O elimination from adsorbed MoO2(acac)2, giving MoO(acac)2* and O*, on Mo(110) at an Si precoverage of 11.4 nm⁻², 1.75 nm² cell, acac: acetylacetonate by harmonic transition-state theory on rev-vdW-DF2 (remark: this method missed its lab check on clean surfaces' barriers; the surface itself rearranges; only an estimate, as no saddle converged; may be too fast, as any rise to the separated fragments isn't counted) -> log₁₀ of the forward rate constant kf (s⁻¹) at 200 °C -1.4, log₁₀ of the forward rate constant kf (s⁻¹) at 300 °C 1.0, log₁₀ of the forward rate constant kf (s⁻¹) at 400 °C 2.7, base-10 logarithm of the reactive sticking coefficient at 300 °C 0.0
reaction Al(CH3)* → Al* + CH3* on Al-terminated Al3Ta(110) precovered with 17.2 Al per nm², in-plane cell area 1.4 nm² by harmonic transition-state theory on optB88-vdW//rev-vdW-DF2 (remark: the same calculation in rev-vdW-DF2 missed its lab check on clean surfaces' barriers; the saddle has no imaginary mode on a rigid slab) -> log₁₀ of the forward rate constant kf (s⁻¹) at 200 °C 4.1, log₁₀ of the forward rate constant kf (s⁻¹) at 300 °C 5.4, log₁₀ of the forward rate constant kf (s⁻¹) at 400 °C 6.3
the reaction CCCHCO* → CHCC* + CO* on Rh(100) by harmonic transition-state theory on optB88-vdW//rev-vdW-DF2 (remark: the same calculation in rev-vdW-DF2 missed its lab check on barriers) -> log₁₀ of the forward rate constant kf (s⁻¹) at 200 °C 7.6, log₁₀ of the forward rate constant kf (s⁻¹) at 300 °C 8.5, log₁₀ of the forward rate constant kf (s⁻¹) at 400 °C 9.2, lg(k_rev/s⁻¹) at 300 °C, site-normalised, unit coverages 4.2
reaction Ir(cod)(Cp)* → Ir(Cp)* + cod* on Ir(111) precovered with 7.4 O per nm², 1.61 nm² cell, cod: 1,5-cyclooctadiene by harmonic transition-state theory on rev-vdW-DF2 (remark: this method missed its lab check on clean surfaces' barriers; DFT didn't follow the whole path; may be too fast, as any rise to the separated fragments isn't counted) -> log₁₀ of the forward rate constant kf (s⁻¹) at 200 °C -2.2, log₁₀ of the forward rate constant kf (s⁻¹) at 300 °C 0.6, log₁₀ of the forward rate constant kf (s⁻¹) at 400 °C 2.6
the reaction Me-amd* + CH3OH* → HMe-amd* + CH3O* on Co(0001), HMe-amd: N,N'-dimethylacetamidine, Me-amd: N,N'-dimethylacetamidinate by harmonic transition-state theory on rev-vdW-DF2 (remark: this method missed its lab check on barriers) -> log10 of the forward rate coefficient in s⁻¹ per surface site at 200 °C, for unit coverages of the reactants 11.1, log10 of the forward rate coefficient in s⁻¹ per surface site at 300 °C, for unit coverages of the reactants 11.2, log10 of the forward rate coefficient in s⁻¹ per surface site at 400 °C, for unit coverages of the reactants 11.3, lg(k_rev/s⁻¹) at 300 °C, site-normalised, unit coverages 9.9
CoSi2(110), Co/Si-terminated: cyclo[C(CH2CH3)(SiH3)CHCHCHCH]* → cyclo[C(CH2CH3)(SiH2)CHCHCHCH]* + H* by harmonic transition-state theory on r2SCAN+rVV10//rev-vdW-DF2 (remark: the same calculation in rev-vdW-DF2 missed its lab check on barriers; the barrier may be too low, as DFT didn't follow the whole path; it probably has a faster way to split) -> log₁₀ of the forward rate constant kf (s⁻¹) at 200 °C -0.4, log₁₀ of the forward rate constant kf (s⁻¹) at 300 °C 1.8, log₁₀ of the forward rate constant kf (s⁻¹) at 400 °C 3.3, lg(k_rev/s⁻¹) at 300 °C, site-normalised, unit coverages -3.2, base-10 logarithm of the reactive sticking coefficient at 300 °C -0.3
the reaction CH3CH(CH2)NCHCH* → CH3C(CH2)NCHCH* + H* on Ni/Si-terminated NiSi(010) (axes b < a < c) by harmonic transition-state theory on rev-vdW-DF2 (remark: this method missed its lab check on barriers) -> log₁₀ of the forward rate constant kf (s⁻¹) at 200 °C 5.3, log₁₀ of the forward rate constant kf (s⁻¹) at 300 °C 6.7, log₁₀ of the forward rate constant kf (s⁻¹) at 400 °C 7.6, lg(k_rev/s⁻¹) at 300 °C, site-normalised, unit coverages 7.0
reaction Al(N(CH3)2)3* → Al(N(CH3)2)2* + N(CH3)2* on Al-terminated θ-CuAl2(001) precovered with 8.2 Cl per nm², in-plane cell area 1.83 nm² by harmonic transition-state theory on r2SCAN+rVV10//rev-vdW-DF2 (remark: the same calculation in rev-vdW-DF2 missed its lab check on clean surfaces' barriers; the surface itself rearranges; the layer rearranges into a higher form than its reference, and a lower one may exist; getting through the layer probably has a higher barrier; only an estimate, as no saddle converged; may be too fast, as any rise to the separated fragments isn't counted) -> log₁₀ of the forward rate constant kf (s⁻¹) at 200 °C -5.5, log₁₀ of the forward rate constant kf (s⁻¹) at 300 °C -3.1, log₁₀ of the forward rate constant kf (s⁻¹) at 400 °C -1.5, log₁₀ of the reaction probability per gas-surface collision at 300 °C, without blocking by the layer -14.2